{"compound": "wet-chemical oxidation by aqueous ClO⁻ of the Si-Si bond of SiF₂-Si on a Si(100)-like edge of a 10-atom Si cage cluster passivated with H", "system": "3 further explicit waters, etchant at 1 mol/L, one-step oxidation", "method": "LC-ωPBE-D3(BJ)/SMD//B3LYP-D4", "remark": "this method missed its lab check; in ωB97M-V/SMD it lies below a neighboring minimum, so is no barrier from that side", "Gibbs energy of the transition state relative to the separated reactants (2 Si-O bonds form, Si-Si breaks and O-Cl breaks, 25 °C) [kJ/mol]": 42.8}